Simulation summary

optB88-vdW run on hexagonal Ti5V (space group P-62m, no. 189) finished: density of states within about 0.4 eV of the Fermi energy = 1.500 states/eV per atom
PBEsol+DMFT run on orthorhombic Hf4N2TiZr (space group Cmmm, no. 65), (1,1) superlattice finished: largest lasting magnetic moment of any d shell in the paramagnetic regime = 0.169 μ_B, largest unscreened (instantaneous) d-shell local moment = 1.592 μ_B, mass enhancement m*/m = 1.083